{"formula": "Rb4ClF3", "sg": "No. 221", "xc": "r2SCAN", "CBM effective mass [mₑ]": 0.48}
{"formula": "HfSiC2", "sg": "No. 160", "case": "uniaxial strain ∥ [0001]: +1%", "xc": "optB88-vdW", "remark": "doubtful", "CBM effective mass [mₑ]": 0.59}